DFT results

Task: estimate the RPBE result for diffusion of the pair of substitutional Ta and a vacancy on Si sites along the Σ11 (113)[1-10] symmetric tilt grain boundary in fluorite NiSi2 (remark: not checked against measurements).
Answer: energy of the defect at the boundary minus that of the same defect in bulk NiSi2 -1.43 eV